Q: What does r²SCAN give for SmAsS [Pnma]?
A: The shortest As–As bond length is 2.55 Å and the distance between the nearest samarium and sulfur atoms is 2.84 Å.

Task: estimate the r²SCAN result for Y₂BiIrO₈ (yttrium bismuth iridium oxide) [Cmmm].
Answer: distance between the nearest iridium and oxygen atoms 1.90 Å, distance between the nearest bismuth and oxygen atoms 2.09 Å and distance between the nearest yttrium and oxygen atoms 2.19 Å

Task: estimate the r²SCAN result for the Ta-Ru-Pt compound Ta₂RuPt [I4/mmm].
Answer: distance between the nearest tantalum and platinum atoms 2.80 Å and distance between the nearest tantalum and ruthenium atoms 2.80 Å

Task: estimate the r²SCAN+rVV10 result for Cs₂HgPdCl₆ (cesium mercury palladium chloride) [I4/mmm].
Answer: distance between the nearest palladium and chlorine atoms 2.32 Å, distance between the nearest mercury and chlorine atoms 2.36 Å and distance between the nearest cesium and chlorine atoms 3.70 Å

Q: What does r²SCAN give for the La-Y-Cu-Zn compound LaYCuZn [P4mm]?
A: The distance between the nearest yttrium and copper atoms is 2.95 Å, the distance between the nearest yttrium and zinc atoms is 3.05 Å and the distance between the nearest lanthanum and copper atoms is 3.24 Å.

Task: estimate the r²SCAN+rVV10 result for Sr₂MgSe₃ (strontium magnesium selenide) [Pnma].
Answer: distance between the nearest magnesium and selenium atoms 2.52 Å and distance between the nearest strontium and selenium atoms 3.07 Å

Q: What does r²SCAN give for RbNpO₃ (rubidium neptunium oxide) [Pm3̄m]?
A: The distance between the nearest neptunium and oxygen atoms is 2.15 Å and the distance between the nearest rubidium and oxygen atoms is 3.05 Å.

Q: What does r²SCAN give for the Ti-Pd-Zn-In compound TiPd₄Zn₂In [P4/mmm]?
A: The distance between the nearest palladium and zinc atoms is 2.69 Å, the distance between the nearest titanium and palladium atoms is 2.69 Å and the distance between the nearest palladium and indium atoms is 2.72 Å.

Task: estimate the r²SCAN+rVV10 result for C₇H₃NO₅W [P2₁/c].
Answer: distance between the nearest carbon and hydrogen atoms 1.09 Å, distance between the nearest carbon and oxygen atoms 1.14 Å, distance between the nearest carbon and nitrogen atoms 1.15 Å and distance between the nearest tungsten and carbon atoms 1.98 Å

Q: What does r²SCAN give for the Ti-Ta-Rh compound TiTaRh₂ [P4/mmm]?
A: The distance between the nearest titanium and rhodium atoms is 2.60 Å and the distance between the nearest tantalum and rhodium atoms is 2.85 Å.

Task: estimate the r²SCAN result for RhSbSe₃ [Pnma].
Answer: distance between the nearest rhodium and selenium atoms 2.48 Å and distance between the nearest antimony and selenium atoms 2.66 Å

Task: estimate the r²SCAN+rVV10 result for ZrTe₆Cl₆ [Pbcm].
Answer: distance between the nearest zirconium and chlorine atoms 2.44 Å and shortest Te–Te bond length 2.72 Å